Computed values

With DFT (PBE), we obtain for Pt3Ni3Al2 [Pmmm] (+0.8% biaxial strain in the (001) plane) a DOS near E_F (about ±0.2 eV) of 0.752 states/eV per atom, a spin polarization P close to the Fermi level of -35.33 %, a maximum spin magnetic moment on a single atom of 0.409 μ_B, an E(ε) − E(0) of 1.108 meV per atom and a mean in-plane normal stress in the tension-positive convention of 1.819 GPa.